orthorhombic WCaSr2N4 (space group Pmn21, no. 31) / hybrid DFT (HSE06) / calculated widest gap near the Fermi level 3.122 eV / calculated gap between filled and empty levels 3.122 eV
wolframite-type TaScO4, scandium-site tellurium (TeSc), on 1 of 8 sublattice sites / hybrid DFT (HSE06) / calculated widest gap near the Fermi level 2.440 eV / calculated gap between filled and empty levels 1.760 eV / net spin moment of the cell 1 μB / largest spin moment on one atom 0.263 μB